{"formula": "Si(111), with one H on each top Si atom", "case": "etch step (*Si)SiH3 + HF(g) → *SiH + SiH3F(g) (HF breaking the last Si-Si back bond), 1.15 nm² cell", "xc": "r2SCAN+rVV10", "new Si–H bond length in the product [Å]": 1.50}
{"formula": "Ga2O3 in the amorphous phase", "case": "H atom (neighbours Ga at 1.65 Å (which has 5 O), Ga at 1.81 Å (3 O); nearest O at 2.45 and 2.54 Å) at an O vacancy holding one H (charge 0; as H on metal; the missing O was bonded to 3 Ga; nearest metals Ga at 1.7 Å, Ga at 1.8 Å, Ga at 1.9 Å, Ga at 3.3 Å and Ga at 3.3 Å)", "xc": "HSE06 on r2SCAN geometries", "remark": "a learned potential made the glass; this form is never the stable one in HSE06", "atomic s spin population ρs in the PAW sphere [electrons]": 0.024}